With DFT-HSE06, we obtain for the Na(Nb) defect in ferroelectric lithium metaniobate (remark: this charge state isn't settled) a Na–O nearest-neighbour bond length for charge 0 of 2.09 angstrom, a displacement of Na from the lattice site in charge state 0 of 0.49 angstrom, a Na–O nearest-neighbour bond length for charge -4 of 2.18 angstrom and a displacement of Na from the lattice site in charge state -4 of 0.04 angstrom.